DFT results

Within r²SCAN, Ni5Sc in F-43m is found to have a max. atomic moment of 0.86 μ_B, a saturation magnetic polarisation Js of 0.36 T, an abs((N_↑ − N_↓)/(N_↑ + N_↓)) at EF of 79 % and an energy by which FM order is favored over the best competing order of 16 meV per magnetic atom.

Th2SnC2 in C2/c was studied in r²SCAN, where its ΔEf equals -0.49 eV atom⁻¹.

Within GW (G₀W₀@r²SCAN), BaTa2O6 (barium metatantalate) in Pbam (start: r²SCAN) is found to have a calculated bandgap of 4.88 eV. In the lab, BaTa2O6 (orthorhombic) shows a band gap of 4.1 eV.

In3S6Sc in R3 was studied in r²SCANh, where its calculated direct gap Eg^dir equals 2.62 eV, its calculated E_gap with SO coupling equals 2.48 eV, its ρ_calc equals 4.41 g/cm³ and its E_compound − E_competing phases equals 40 meV atom⁻¹.

Ag2HfS3 in Cmce was studied in r²SCAN, where its G equals 22 GPa and its modulus of elasticity equals 61 GPa.

Cu2Se3Si in Cc was studied in r²SCAN+rVV10, where its compression modulus equals 76 GPa.

BCu2FeO5 in P21/c was studied in r²SCAN+U, where its max. atomic moment equals 3.99 μ_B, its saturation magnetic polarisation Js equals 0.00 T and its energy by which FM order is favored over the best competing order equals -51 meV per magnetic atom.

CaCd2P2 in P-3m1 was studied in r²SCAN, where its ρ_calc equals 4.84 g/cm³, its E_compound − E_competing phases equals -102 meV atom⁻¹ and its cohesive energy Ec equals 2.92 eV atom⁻¹. In experiments on CaCd2P2 (P-3m1), the density is 4.87 g/cm³ (CaAl2Si2 type, X-ray density, X-ray diffraction).

Within r²SCAN+rVV10, AlCdSSb in R3m is found to have a cell volume per atom of 27.0 A^3/atom.

Within r²SCAN, lithium niobite (LiNbO2) (plane: (0 0 1), along: 1 0 0) is found to have an ideal shear stress τ_max of 6.6 GPa and a shear strain corresponding to the ideal shear strength of 18 %.

Within r²SCAN, Ca2Cu6P5 in I4/mmm is found to have a ρ_calc of 5.26 g/cm³, an E_compound − E_competing phases of 1 meV atom⁻¹, a cohesive energy Ec of 3.97 eV atom⁻¹ and an electronic DOS g(EF) of 0.17 per eV per atom.

Ag2BaO2(2 1 1) in I41/amd was studied in r²SCAN (remark: perhaps lowered by a distortion), where its surface energy σ equals 0.74 J m-2.